Ba6RhPd [C2/m]; PBEsol; near-Fermi-level density of states (DOS, window half-width ≈ 0.4 eV) 0.749 states/eV per atom
6R-TaSe2 [R3m], Cd substituting for Ta (site 1 of 2), 1 in 8; LDA (remark: doubtful: the cells may differ in a second way, such as a distortion that only some of them made, so their differences needn't come from the stated change); near-Fermi-level density of states (DOS, window half-width ≈ 0.4 eV) 0.497 states/eV per atom
Ba2Au3CuAs4 [C222], P_{As} (site 3 of 3), 1 in every 12 substituted; r2SCAN; near-Fermi-level density of states (DOS, window half-width ≈ 0.4 eV) 0.349 states/eV per atom
TiNbW2Al12 [Pmmm], neutral Al vacancy (site 1 of 6), 32-atom cell; PBEsol; near-Fermi-level density of states (DOS, window half-width ≈ 0.4 eV) 0.237 states/eV per atom
Mg3Pd12Ga [P4/mmm], neutral N interstitial, 32-atom cell; HSE06; near-Fermi-level density of states (DOS, window half-width ≈ 0.4 eV) 0.533 states/eV per atom
La2ScPt2 [P4/mbm]; MS0; near-Fermi-level density of states (DOS, window half-width ≈ 0.4 eV) 0.960 states/eV per atom
Ti4MnAu3 [P4/mmm], neutral Au-on-Ti antisite (13-fold site), 32-atom cell; PBEsol; near-Fermi-level density of states (DOS, window half-width ≈ 0.4 eV) 0.957 states/eV per atom; spin polarization around the Fermi energy 0.77 %
ZrRuAl [P31m], Zr_{Al}^×, 27 atoms/cell; r2SCAN; near-Fermi-level density of states (DOS, window half-width ≈ 0.4 eV) 0.616 states/eV per atom